When I4/mcm tribarium silicate (112)/Fm-3m germanium telluride (110) is calculated with r2SCAN+rVV10, the separation work is 0.38 J m-2, the shortest interatomic distance across the interface is 3.09 Å and the interfacial dipole shift is -1.67 eV.
We ran r2SCAN with HSE06 band edges on α-FeSi2/silicon(111), with Ga segregated at the interface (remark: this method failed its lab check) and found that its Schottky barrier Φn is 0.71 eV and its Schottky barrier Φp is 0.41 eV.